Calculated properties

Within hybrid DFT (HSE06), C_Si substitutional impurity at the NiSi(001)∥Si(001) interface (at a coverage of 1.12 × 10¹⁴ atoms cm⁻²) (remark: another sort of site lies lower; an idealized interface; the same calculation in r2SCAN failed its lab check) is found to have an n-type Schottky barrier Φ<sub>Bn</sub> of 0.85 eV and a φ<sub>B</sub>,p of 0.30 eV.

BaTiO3/K0.5Ag0.5SbO3 on SrTiO3(001) was studied in a dielectric-dependent hybrid + spin-orbit coupling, where its E<sub>v</sub>(first layer) - E<sub>v</sub>(second layer) equals -0.104 eV, its theoretical bandgap of the first layer equals 3.203 eV and its theoretical bandgap of the second layer equals 1.165 eV.